DFT-r2SCAN run on CoSi2 (fluorite, C1), Σ11 (113)[1-10] symmetric tilt GB, As on Si site, Si-site substitution, d = 1.4 Å from the GB plane, GB area per solute 0.94 nm² (remark: not checked against measurements) finished: ΔE_seg from a substitutional site in bulk CoSi2 (negative = attractive) = 0.05 eV